Computed values

At the r²SCAN level, the 119Sn Mössbauer spectrum of CaLaSn4 (Cmcm) shows a mean IS (vs. CaSnO3 or SnO2) of 2.35 mm/s.
According to r²SCAN, the 119Sn Mössbauer spectrum of Ca2Pd3Sn4 (Cmce) has a mean IS (vs. CaSnO3 or SnO2) of 1.93 mm/s.
At the r²SCAN level, the 119Sn Mössbauer spectrum of SrCa4Sn15 (P4/mmm) shows a mean IS (vs. CaSnO3 or SnO2) of 2.59 mm/s.
At the r²SCAN level, the 119Sn Mössbauer spectrum of Ba3Rh2Sn3 (#63) shows a mean IS (vs. CaSnO3 or SnO2) of 1.96 mm/s.
According to r²SCAN, the 119Sn Mössbauer spectrum of YSc3Pd8Sn4 (#166) has a mean IS (vs. CaSnO3 or SnO2) of 1.46 mm/s.
According to r²SCAN, the 119Sn Mössbauer spectrum of Ce5Sn3 (I4/mcm) has a mean IS (vs. CaSnO3 or SnO2) of 1.85 mm/s.
At the r²SCAN level, the 119Sn Mössbauer spectrum of CoSn2V3(PO4)6 (P1) shows a mean IS (vs. CaSnO3 or SnO2) of 3.80 mm/s.
At the r²SCAN level, the 119Sn Mössbauer spectrum of Sr3Ag4Sn4 (#71) shows a mean IS (vs. CaSnO3 or SnO2) of 1.93 mm/s.